First-principles data

DFT-HSE06 run on orthorhombic Ho2 O4 Si1 Te1 (Pbcm, No. 57) (remark: 4f levels left out) finished: computed lowest direct bandgap = 2.77 eV, computed band gap with SOC = 2.72 eV
r2SCAN+rVV10 run on LiBaAl3N4 (P42/m) finished: magnetic moment per atom = 0.0 Bohr magnetons per atom
DFT-r2SCAN run on monoclinic Al1 H1 O4 Si1 (P2/m, No. 10) finished: B_0 = 264 GPa
DFT-r2SCAN run on OsIr2 (Cmcm), (021) surface finished: WF = 5.4 eV
r2SCAN+rVV10 run on tetragonal Ga4 Pd1 Rh2 (P4/mmm, No. 123), (201) surface finished: surface energy = 1.4 J m⁻²
DFT-r2SCAN run on Mg6Cr2RhV9O24 (C2/m) finished: atomic volume = 11 Å3/atom
r2SCAN+U run on monoclinic Mn1 O4 Ti1 (P2_1/m, No. 11) finished: E_f = -2.5 eV per atom
DFT-HSE06 run on cubic Ge5 S6 (F-43m, No. 216) finished: E_f = -0.3 eV per atom
DFT-r2SCAN run on triclinic As2 Mg1 O5 (P-1, No. 2) finished: modulus of elasticity in shear = 25 GPa, tensile modulus = 63 GPa
DFT-r2SCAN run on erlichmanite (OsS2), (100) surface finished: surface energy = 1.5 J m⁻²
r2SCAN+rVV10 run on monoclinic Ba1 Gd2 Lu2 N1 O7 Rb3 (Cm, No. 8) finished: modulus of elasticity in shear = 57 GPa, tensile modulus = 144 GPa
DFT-r2SCAN run on cubic In2 Pd1 Rh1 (Fm-3m, No. 225) finished: atomic volume = 17 Å3/atom